First-principles data

Within r²SCAN, the (100) face of tetragonal CoPd3 (P4/mmm, tetragonal) (terminated by a half-occupied layer of CoPd over 2 Pd) is found to have an outer atoms move out from slab middle (Co) of -0.33 Å and an outer atoms move out from slab middle (Pd) of -0.13 Å. The (001) surface of Hf3P2 (Pnma) (ending in half a plane of P over Hf) was studied in r²SCAN, where its outer atoms move out from slab middle (P) equals -0.23 Å. The (100) face of monoclinic Ba2PdAs2 (C2/m, monoclinic) (terminated by Ba over As) was studied in r2SCAN+rVV10, where its outer atoms move out from slab middle (Ba) equals -0.40 Å. Within r²SCAN, the (01-12) face of rhombohedral Sc4Ru3Al (R-3m, rhombohedral) (terminated by a half-occupied layer of Ru over 2 Sc) is found to have an outer atoms move out from slab middle (Ru) of -0.39 Å.